{"compound": "pristine monoclinic HfO₂(001)", "system": "N atom (bonded to N) of intact adsorbed N2, θ = 0.95 nm⁻²", "method": "PBEsol ΔSCF on r2SCAN+rVV10 geometries", "remark": "its lab check passed, but had no case like this; the surface is metastable, as it has a lower form; less sure, as electrons probably drifted into a level that the hole pulls down", "core-level N 1s binding energy (from the vacuum level of the adsorbate-free surface, calibrated to one measured line) [eV]": 407.58}
{"compound": "hydroxylated h-La₂O₃(0001) (10.0 OH nm⁻²)", "system": "band of the O-H stretch of weakly hydrogen-bonded OH bonded to three La (the lower in wavenumber of 2 such; one mode per cell) at the reacting site before the step O-H* + O-HfCl3* → (O)2HfCl2* + HCl (earlier: HfCl4 binds at O-H and loses Cl as HCl), A_cell = 1.2 nm²", "method": "rev-vdW-DF2", "remark": "not checked against measurements; one of several forms of this termination", "infrared intensity (per cell, field normal to the surface) [km/mol]": 27}
{"compound": "ordered Hf₀.₅Zr₀.₅O₂", "space_group": "Pc", "system": "(Ta_{Hf}–Ga_{Hf}) defect complex, polar orthorhombic phase, alternating Hf/Zr (001) layers, charge state 0", "method": "r2SCAN", "remark": "such values missed their lab check", "initial-state O 1s binding-energy shift from the perfect crystal (one atom 1.1 Å from the defect's centre) [eV]": 0.08, "initial-state O 1s binding-energy shift from the perfect crystal (one atom 1.5 Å from the defect's centre) [eV]": 0.00, "initial-state O 1s binding-energy shift from the perfect crystal (one atom 2.4 Å from the defect's centre) [eV]": 0.16, "initial-state O 1s binding-energy shift from the perfect crystal (one atom 2.5 Å from the defect's centre) [eV]": -0.16, "initial-state O 1s binding-energy shift from the perfect crystal (one atom 2.8 Å from the defect's centre) [eV]": 0.03, "initial-state O 1s binding-energy shift from the perfect crystal (one atom 2.9 Å from the defect's centre, the lower in value of 2 sorts there) [eV]": -0.21}
{"compound": "bare C54-TiSi2(001)", "system": "C atom (bonded to N and 3 C) of intact adsorbed Ta(NtBu)(NEt2)3, coverage 0.64 per nm²", "method": "RPBE ΔSCF on r2SCAN+rVV10 geometries", "remark": "its lab check passed, but had no case like this; the thin slab distorts; the surface is metastable, as it has a lower form; partly dissociated, with a bond stretched by over 18%; at best metastable, as a reacted form is lower; a bond of the surface opens", "core-level C 1s binding energy (from the Fermi level, calibrated to one measured line) [eV]": 286.53}
{"compound": "(101) surface of α-cristobalite SiO₂ with 4.9 Q³ silanols per nm²", "system": "reaction Zr-O-H* + Ti(OMe)4 → Zr-O-Ti(OMe)3* + MeOH (next cycle's ligand exchange; following O-H* + ZrCl4 → O-ZrCl3* + HCl and then O-ZrCl3* + H2O → O-ZrCl2(OH)* + HCl and then O-ZrCl2(OH)* + H2O → O-ZrCl(OH)2* + HCl and then O-ZrCl(OH)2* + H2O → O-Zr(OH)3* + HCl; the grafted Zr is bonded to one O and one OH of the surface), lateral cell size 1.63 nm²", "method": "r2SCAN+rVV10", "remark": "charges from the smooth valence density", "Bader charge of the reacting H atom at the transition state [e]": 0.64, "Bader charge of the reacting Ti atom at the transition state [e]": 2.25}
{"compound": "the aqueous reaction HF + Ge(GeH3)2(OGeH3)2 → GeF(GeH3)(OGeH3)2 + GeH4", "system": "undissociated molecules at 1 mol/L in pure water, no explicit solvent", "method": "PBE0-D3(BJ)/SMD//B3LYP-D4", "remark": "checked against only a few measurements; the continuum hydrates HF too weakly", "Gibbs energy of reaction at 25 °C [kJ/mol]": -42.8}
{"compound": "aqueous conversion of [Hf(C3H2O4)(OH)(H2O)5]⁺ (square antiprismatic, singlet, ligand bound by 2 carboxyl O) to [Hf(C3H2O4)(OH)(H2O)4]⁺ (pentagonal bipyramidal, singlet, ligand bound by 2 carboxyl O)", "system": "balanced by liquid water; ligand, in any protonation state: malonate", "method": "ωB97M-V/SMD//B3LYP-D4 with no outer waters", "remark": "not checked against measurements", "standard Gibbs energy change at 25 °C [kJ/mol]": -14.9}
{"compound": "cubic Y2O3", "space_group": "Ia-3", "system": "Si on Y's site next to a vacancy of O, charge +2, C1 symmetry, local vibrational mode: the highest of 4", "method": "HSE06 at r2SCAN's lattice", "remark": "its lab check passed, but had no case like this", "harmonic wavenumber [cm-1]": 799}
{"compound": "gas-phase reaction Ga(C₂H₅)(NH₂)₂ + NH₃ → Ga(NH₂)₃ + C₂H₆", "method": "r2SCAN-D4//ωB97X-D3(BJ)", "reaction enthalpy at 298 K [kJ/mol]": -45.4}
{"compound": "amorphous Ga2O3", "system": "O atom (bonded to 3 Ga; 2.63 Å from the defect) at interstitial H (charge -1; as H on metal; nearest metals Ga at 1.6 Å, Ga at 2.3 Å, Ga at 3.0 Å, Ga at 3.1 Å and Ga at 3.2 Å)", "method": "r2SCAN", "remark": "not checked against measurements; a learned potential made the glass; usually not the lowest form at this charge; without the cell's charged background, about 0.2 eV higher per unit of positive charge; with the core hole its sign may differ", "initial-state O 1s binding-energy shift (relative to its element's mean in the defect-free film) [eV]": -0.13, "initial-state O 1s binding-energy shift (relative to the same atom without the defect) [eV]": -0.27}
{"compound": "amorphous InGaZnO₄ capped with amorphous HfO₂", "system": "In atom (bonded to 4 O at 2.01 to 2.18 Å; 2.4 Å from the defect's centre; 1.5 Å into the amorphous InGaZnO4 from the interface) at an O vacancy (charge 0; 2.4 Å into the amorphous InGaZnO4 from the interface) in a stack", "method": "PBEsol ΔSCF on HSE06 geometries", "remark": "atoms' shifts narrowly missed their lab check; one small model of the interface; includes a wider rearrangement of the stack; atoms move off their sites", "core-level In 3d binding-energy shift (relative to the mean line inside the amorphous InGaZnO4 without the defect) [eV]": -0.13, "initial-state part of the In 3d shift (relative to the mean line inside the amorphous InGaZnO4 without the defect) [eV]": -0.07, "final-state (screening) part of the In 3d shift (relative to the mean line inside the amorphous InGaZnO4 without the defect) [eV]": -0.06}
{"compound": "2D heterojunction of monolayer HfSe₂ and polar α-In₂Se₃-structured monolayer In₂Te₃", "system": "2×2/√3×√3 interface, twist θ = 30°, polar sheet strained to commensurability, its P toward HfSe₂, contact on its CN = 4 side", "method": "r2SCAN+rVV10", "remark": "not checked against measurements; rough, as the gap is nearly or fully closed", "interlayer binding energy [meV/Å²]": 12.71, "interlayer spacing between the facing atomic planes [Å]": 3.540, "electrostatic potential step (vacuum above minus below) [V]": 0.798, "electron transfer from the polar layer to HfSe2 [×10¹² cm⁻²]": 4.72}
{"compound": "hexagonal SiC (4H, P6₃mc) containing 7.6×10²⁰ V atoms/cm³ in place of 1.56% of the Si atoms", "system": "periodic neutral impurity centers of C_1h symmetry, pseudo-cubic site with a first shell of 4 C, pristine r2SCAN lattice vectors, non-SOC calculation", "method": "TASK on r2SCAN geometries", "remark": "not checked against measurements; another form is close in energy, and other methods may prefer it", "magnetic moment per dopant [μB]": 1, "magnetic moment on V [μB]": 1.11, "magnetic moment on V's neighbors [μB]": -0.16}
{"compound": "ScAl", "space_group": "Pm3̄m", "system": "freestanding 1.86 nm (100) film, 11 atomic layers thick, Al-terminated top and bottom, current in the [010] direction at 300 K, site-projected within atomic spheres", "method": "r2SCAN", "share of the ballistic conductance (layer 1 from the top, Al) [%]": 2.7, "share of the ballistic conductance (layer 2 from the top, Sc) [%]": 17.1, "share of the ballistic conductance (layer 3 from the top, Al) [%]": 1.6, "share of the ballistic conductance (layer 4 from the top, Sc) [%]": 17.0, "share of the ballistic conductance (layer 5 from the top, Al) [%]": 1.7, "share of the ballistic conductance (layer 6 from the top, Sc) [%]": 19.8}
{"compound": "gaseous YCl2(OSiMe3)⁻", "system": "doublet, anion of: dichloro(trimethylsiloxo)yttrium", "method": "ωB97X-D3(BJ)", "Y-Cl distance (center to ligand) [Å]": 2.522, "Y-O distance [Å]": 2.056, "Cl-Y-Cl angle [degrees]": 113, "smallest Cl-Y-O angle [degrees]": 107, "largest Cl-Y-O angle [degrees]": 109}
{"compound": "ordered In₀.₂₅Al₀.₇₅P", "space_group": "P4̄3m", "system": "Ga_{In}, alloy with ordered site occupancies", "method": "r2SCAN with HSE06 band edges", "only stable charge [e]": 0.00}
{"compound": "cyclo[C(O)CCH₂CHCHCCHCH]* + O* → cyclo[C(O)CCHCHCHCCHCH]* + OH* on Rh(100)", "method": "rev-vdW-DF2", "C-H distance in the transition state (breaking bond) [Å]": 1.37, "H-O distance in the transition state (forming bond) [Å]": 1.22, "magnitude of the transition state's imaginary frequency (rigid slab) [cm-1]": 1276, "net Bader charge on the adsorbate in the transition state [e]": -1.24, "zero-point correction to the forward barrier [eV]": -0.14}
{"compound": "N substituting for O near the a-HfO₂/a-SiO₂ interface", "system": "at a depth of 0.7 Å in amorphous HfO₂ from interface 1, with 1 Hf and 1 Si nearest neighbors", "method": "HSE06", "remark": "one site in one model", "net spin moment (charge state -1) [μB]": 0.00, "length of the N atom's shortest bond, to Si (charge state -1) [Å]": 1.671, "intrinsic atomic orbital (IAO) charge of the N atom (charge state -1) [e]": -1.06}
{"compound": "amorphous 1:3:2 indium-gallium-zinc oxide", "system": "O atom (of a hydroxyl; neighbours Zn at 2.03 Å (which has 4 O), In at 2.22 Å (5 O), Ga at 2.27 Å (5 O); H at 0.975 Å; 0.98 Å from the defect) at interstitial H (charge +1; as a hydroxyl; nearest metals Zn at 2.2 Å, Zn at 2.4 Å, In at 2.6 Å, Zn at 2.6 Å and Ga at 2.9 Å), convolved with a 1 eV broadening function, energies calibrated on the observed peak of ZnO", "method": "r2SCAN with a full core hole", "remark": "not checked against measurements; a learned potential made the glass", "peak cross-section of the O K-edge absorption (1st of 2 peaks) [Mb]": 1.06, "peak cross-section of the O K-edge absorption (2nd of 2 peaks) [Mb]": 1.13}
{"compound": "cubic zinc sulfide", "system": "Mgᵢ", "method": "DD-RSH-CAM", "remark": "a lower state may be missing; this method missed its lab check on levels", "zero phonon line (hole capture at charge +1) [eV]": 3.81, "relaxation energy (hole capture at charge +1) [eV]": 0.96, "mean phonon energy (hole capture at charge +1) [meV]": 31, "lower bound on the Huang Rhys factor (hole capture at charge +1)": 31.2, "classical barrier to nonradiative capture (hole capture at charge +1) [eV]": 2.14, "emission peak if radiative (hole capture at charge +1) [eV]": 2.86}
{"compound": "nickel disilicide", "space_group": "Fm3̄m", "system": "Osᵢ", "method": "PBEsol on r2SCAN geometries", "remark": "not checked against measurements; it pushes an atom of Ni off its site", "solution energy (against bulk Os) [eV]": 0.61}
{"compound": "polar orthorhombic Hf₀.₇₅Zr₀.₂₅O₂ (space group 29) with cation-site La at 6.25% and compensating O vacancies on 1.56% of the O sublattice", "system": "stress-free, single Hf₂₃Zr₇La₂O₆₃ special quasirandom structure, collective polarization reversal through the nonpolar tetragonal intermediate", "method": "HSE06 on r2SCAN+rVV10 geometries", "remark": "the tetragonal structure is distorted", "calculated band gap (at the transition state) [eV]": 5.8}
{"compound": "Fe3 cluster on Pt(111)", "system": "most stable isomer lying flat on the surface", "method": "r2SCAN+rVV10", "remark": "includes a change of the slab's own moment", "shortest Fe-Fe distance within the cluster [Å]": 2.58, "shortest distance to a surface Pt atom [Å]": 2.48, "net Bader charge on the cluster [e]": 1.76, "net Hirshfeld spin moment on the cluster [μB]": 10.8, "adhesion energy against the free cluster frozen in this shape (positive if bound) [eV]": 10.16}
{"compound": "low-density amorphous InGaZnO₄ (5.24 g/cm³)", "system": "O atom (bonded to 1 In, 1 Ga and 1 Zn; 3.66 Å from the defect) at interstitial H (charge -1; as a hydroxyl; nearest metals Zn at 2.6 Å, In at 2.7 Å, Ga at 3.4 Å, Ga at 3.5 Å and Zn at 3.6 Å)", "method": "r2SCAN", "remark": "such values missed their lab check; a learned potential made the glass; metals trap two of the electrons, and in HSE06 such forms are almost never as stable as charge +1; includes a lasting rearrangement of the glass", "quadrupole coupling C_Q of ¹⁷O [MHz]": 2.33, "field-gradient asymmetry η": 0.59}
{"compound": "otherwise clean Si(001)-2×1, with its top layer of Ge", "system": "reaction SiHCl* → SiH* + Cl* (decomposition of an adsorbed fragment; the group's Cl moves to a surface Ge atom that is three or more bonds from its site) bridging neighbouring atoms of two dimers in one row (Ge and Ge), 2.36 nm² cell", "method": "rev-vdW-DF2//r2SCAN+rVV10", "remark": "not checked against measurements; the reference surface relaxed to a lower form", "reaction energy [eV]": 0.22}
{"compound": "gas-phase reaction Al(CH3CH(CH3)O)(CH3)2 + Si(OH)3(Si(OH)3) → Al(CH3CH(CH3)O)(Si(OH)3)(CH3) + Si(OH)3(CH3)", "system": "second reactant: a molecular model of an oxygen vacancy, which is an Si-Si bond; surface modeled: silica", "method": "PW6B95-D3(BJ)//ωB97X-D3(BJ)", "remark": "not checked against measurements; another of the model's groups binds in the highest saddle, which may lie too low; a lower saddle may exist", "transition-state enthalpy at 298 K (relative to the separated reactants, singlet path, step 2 of 2) [kJ/mol]": -38.5}
{"compound": "ordered Ga₀.₅Al₀.₅Sb", "space_group": "P4̄m2", "system": "Znᵢ, alloy with ordered site occupancies", "method": "DD-RSH-CAM", "remark": "a lower state may be missing; spin-orbit coupling matters here, and is left out; this method missed its lab check", "transition level above valence band (+1/0) [eV]": 0.98, "transition level below conduction band (+1/0) [eV]": 0.18}
{"compound": "aluminum nitride", "system": "(V_{N}–S_{N}) defect complex, charge +1, spin 1/2, about C1 symmetry, nucleus: N with 4 Al at 1.87 to 1.89 Å, 3.27 Å from the atom with the most spin, mean of 2 alike", "method": "HSE06", "net p spin on the atom (in its PAW sphere) [electrons]": 0.026}
{"compound": "3C-silicon carbide", "space_group": "F4̄3m", "system": "Br_{C}, defect charge +1, concentration 1e20 cm⁻³, carrier-phonon scattering not included", "method": "r2SCAN + T-matrix and Boltzmann transport", "remark": "this method missed its lab check on dopants that give free carriers; the defect's scattering is probably a little low", "mean phonon-defect scattering rate from the force-constant change alone (2 THz) [ns⁻¹]": 0.16, "mean phonon-defect scattering rate from the force-constant change alone (3 THz) [ns⁻¹]": 1.1, "mean phonon-defect scattering rate from the force-constant change alone (4 THz) [ns⁻¹]": 7.0, "mean phonon-defect scattering rate from the force-constant change alone (6 THz) [ns⁻¹]": 290, "mean phonon-defect scattering rate from the force-constant change alone (8 THz) [ns⁻¹]": 90, "mean phonon-defect scattering rate from the force-constant change alone (12 THz) [ns⁻¹]": 110}
{"compound": "SiH₂Cl₂* → SiH₂Cl* + Cl* on Co/Si-terminated CoSi(100) with 1.9 Cp/nm² preadsorbed", "system": "lateral cell area: 1.56 nm²", "method": "optB88-vdW//rev-vdW-DF2", "remark": "the same calculation in rev-vdW-DF2 missed its lab check on clean surfaces' barriers; the barrier may be too high, as the path starts above the reactants' lowest state", "activation barrier from the adsorbed reactant [eV]": 0.48, "reverse activation barrier from the separately adsorbed products [eV]": 0.52, "energy of the transition state relative to the gas-phase reactant [eV]": -1.36}
{"compound": "gaseous Mo(SiH3O)2(acac)2", "system": "acac: acetylacetonate", "method": "r2SCAN-D4//ωB97X-D3(BJ)", "remark": "the singlet is spin-contaminated, so the true gap may be twice this", "energy of the singlet relative to the triplet [kJ/mol]": 36.6}
{"compound": "the reaction Mo(C6H6)2* → Mo(cyclo[CCHCHCHCHCH])(C6H6)* + H* on Mo(321) precovered with 10.8 O per nm²", "system": "1.67 nm² cell", "method": "harmonic transition-state theory on optB88-vdW//rev-vdW-DF2", "remark": "the same calculation in rev-vdW-DF2 missed its lab check on clean surfaces' barriers; any barrier to entering the layer is left out; may be too fast, as any rise to the separated fragments isn't counted", "log10 of the reaction probability per collision from the gas (300 °C, if the layer doesn't block it)": 0.0}